Computed values

## InGaZnO4 (amorphous, low density, 5.24 g/cm³), O atom (bonded to 1 In, 1 Ga and 1 Zn; 3.86 Å from the defect) at interstitial H (charge -1; as a hydroxyl; nearest metals Ga at 2.5 Å, In at 2.6 Å, In at 2.8 Å, In at 2.8 Å and In at 3.1 Å)
DFT (r2SCAN) results
remark: such values missed their lab check; a learned potential made the glass; metals trap two of the electrons, and in HSE06 such forms are almost never as stable as charge +1; the sign means little, as η is near 1
quadrupole coupling C_Q of ¹⁷O: 4.92 MHz
field-gradient asymmetry η: 0.98

## amorphous mixed oxide of indium, gallium and zinc in the atomic proportions 2:2:1, O atom (bonded to 2 In and 1 Ga at 1.83 to 2.22 Å), undefected host, quenched structure no. 3
LAK on r2SCAN geometries results
remark: such values missed their lab check; a learned potential made the glass
quadrupole coupling C_Q of ¹⁷O: 3.61 MHz

## amorphous mixed oxide of indium, gallium and zinc in the atomic proportions 2:1:2, O atom (bonded to 2 In, 1 Ga and 1 Zn; 3.87 Å from the defect) at interstitial H (charge -1; as H on metal; nearest metals Ga at 1.6 Å, Ga at 2.1 Å, Zn at 2.9 Å, Ga at 3.2 Å and Ga at 3.2 Å)
LAK on r2SCAN geometries results
remark: such values missed their lab check; a learned potential made the glass; usually not the lowest form at this charge; the sign means little, as η is near 1
quadrupole coupling C_Q of ¹⁷O: 2.77 MHz

## amorphous mixed oxide of indium, gallium and zinc in the atomic proportions 1:1:4, O atom (bonded to 2 In and 2 Zn; 2.80 Å from the defect) at an O vacancy (charge 0; the missing O was bonded to 1 Ga and 2 Zn; nearest metals Zn at 1.5 Å, Ga at 1.6 Å, Zn at 1.8 Å, Zn at 3.4 Å and In at 3.6 Å)
DFT (r2SCAN) results
remark: such values missed their lab check; a learned potential made the glass
quadrupole coupling C_Q of ¹⁷O: 0.93 MHz
field-gradient asymmetry η: 0.57

## amorphous mixed oxide of indium, gallium and zinc in the atomic proportions 1:1:2, O atom (bonded to 2 In, 1 Ga and 1 Zn at 1.90 to 2.27 Å), undefected host, quenched structure no. 5
HSE06 on r2SCAN geometries results
remark: such values missed their lab check; a learned potential made the glass
quadrupole coupling C_Q of ¹⁷O: 2.91 MHz

## amorphous In-Zn-O with In:Zn = 1:2, O atom (bonded to 3 In and 1 Zn; 2.72 Å from the defect) at an O vacancy holding one H (charge -1; as H on metal; the missing O was bonded to 4 In; nearest metals In at 1.9 Å, In at 2.2 Å, In at 2.3 Å, In at 2.7 Å and Zn at 2.9 Å)
DFT (r2SCAN) results
remark: such values missed their lab check; a learned potential made the glass; it may ionize in a larger cell; metals trap two of the electrons, and in HSE06 such forms are almost never as stable as charge +1; the sign means little, as η is near 1
quadrupole coupling C_Q of ¹⁷O: 2.90 MHz
field-gradient asymmetry η: 0.94

## amorphous In-Zn-O with In:Zn = 1:3, O atom (bonded to 1 In and 3 Zn at 1.96 to 2.32 Å), undefected host, quenched structure no. 2
LAK on r2SCAN geometries results
remark: such values missed their lab check; a learned potential made the glass
quadrupole coupling C_Q of ¹⁷O: -2.00 MHz

## amorphous mixed oxide of indium, gallium and zinc in the atomic proportions 5:1:6, O atom (bonded to 3 In and 1 Zn; 3.69 Å from the defect) at an O vacancy (charge 0; the missing O was bonded to 2 In, 1 Ga and 1 Zn; nearest metals Ga at 1.6 Å, In at 1.8 Å, Zn at 2.3 Å, In at 2.7 Å and In at 3.5 Å)
LAK on r2SCAN geometries results
remark: such values missed their lab check; a learned potential made the glass
quadrupole coupling C_Q of ¹⁷O: 2.34 MHz